Within DFT (r2SCAN), Mg3Pt5 intermetallic in Pbam is found to have a resistivity times mean free path along worst axis of 16.7 ×10⁻¹⁶ Ω m².